derived from HSE06, and from the study of self-trapping (r2SCAN, with the carrier's self-interaction removed), with any spin-orbit correction gives Zr3SiO8 (space group I-42m) a calculated separation of the self-trapped hole level from the CBM (any SOC correction included in the gap) of 4.26 eV. derived from HSE06, and from the study of self-trapping (r2SCAN+rVV10, with the carrier's self-interaction removed), with any spin-orbit correction gives SrCu2O2 (space group I41/amd) a calculated separation of the self-trapped hole level from the CBM (any SOC correction included in the gap) of 2.66 eV. derived from HSE06, and from the study of self-trapping (r2SCAN, with the carrier's self-interaction removed), with any spin-orbit correction predicts that GaAl2N3 (space group Cm) has a calculated separation of the self-trapped hole level from the CBM (any SOC correction included in the gap) of 4.03 eV. derived from HSE06, and from the study of self-trapping (r2SCAN, with the carrier's self-interaction removed), with any spin-orbit correction predicts that lithium aluminum hexahydride (space group R-3) has a calculated separation of the self-trapped hole level from the CBM (any SOC correction included in the gap) of 3.80 eV. derived from HSE06, and from the study of self-trapping (r2SCAN, with the carrier's self-interaction removed), with any spin-orbit correction predicts that ZnCN2 (space group I-42d) has a calculated separation of the self-trapped hole level from the CBM (any SOC correction included in the gap) of 3.70 eV. derived from HSE06, and from the study of self-trapping (r2SCAN, with the carrier's self-interaction removed), with any spin-orbit correction gives sodium trithiophosphate (space group Cmc21) a calculated separation of the self-trapped hole level from the CBM (any SOC correction included in the gap) of 2.39 eV. derived from HSE06, and from the study of self-trapping (r2SCAN, with the carrier's self-interaction removed), with any spin-orbit correction gives Sc3IrO6 (space group R-3) a calculated separation of the self-trapped hole level from the CBM (any SOC correction included in the gap) of 2.57 eV. derived from HSE06, and from the study of self-trapping (r2SCAN, with the carrier's self-interaction removed), with any spin-orbit correction gives BaSn(AsO4)2 (space group C2/m) a calculated separation of the self-trapped hole level from the CBM (any SOC correction included in the gap) of 2.53 eV.